Computed values

HSE06 hybrid DFT run on V2H (C222) finished: lowest zone-center optical phonon frequency (negative if imaginary) = 225.2 cm-1
GGA-PBEsol run on tungsten phosphide W2P (I4/mcm) finished: volume = 14 Å3/atom